First-principles data

With rev-vdW-DF2, we obtain for CHC(C)N on Co/Si-terminated CoSi2(110) an intramolecular C–N bond length of the adsorbed species of 1.34 angstrom.